Calculated properties

When the surface reaction MoO(OH)Cl₂_ads → MoO₂Cl₂_ads + H_ads on single-crystal Mo(321) is calculated with RPBE//rev-vdW-DF2 (remark: this method puts whole depositions too far uphill), the reaction energy with each species adsorbed separately is -0.79 eV.
When the reaction [C2H5O]* + Hf(NMe2)4 → NMe2* + [C2H5O]Hf(NMe2)3 (Hf(NMe2)4 = tetrakis(dimethylamido)hafnium) at a full inhibitor layer of ethanol (bound by EtOH + OH* → C2H5O* + H2O; 5.6 per nm²) on Cu₂O(100) with 5.6×10¹⁴ cm⁻² bridging OH (copper native oxide model) (at a gas pressure of 10 Pa, in a 1.43 nm² simulation cell) is calculated with transition-state theory on rev-vdW-DF2//r2SCAN+rVV10 (remark: not checked against measurements; a higher saddle may lie on the way; from a constrained structure, not a true saddle; in the adsorbed product the ligand only bridges to the surface; with estimated vibrations), the log10 of the site-normalised net rate (s⁻¹) at 150 °C, parallel reactions not considered is -27.8, the log10 of the site-normalised net rate (s⁻¹) at 250 °C, parallel reactions not considered is -23.5 and the log10 of the site-normalised net rate (s⁻¹) at 350 °C, parallel reactions not considered is -20.6.